| crystal | symmetry | system | theory | density of states within about 0.2 eV of the Fermi level [states/eV per atom] | energy relative to the unstrained cell [meV/atom] | uniaxial stress, positive in tension [GPa] |
|---|---|---|---|---|---|---|
| AlAsBSb | Pmm2 | uniaxial strain ε = +4.5% along [001] | DFT (r2SCAN) | 0.070 | 17.31 | 6.009 |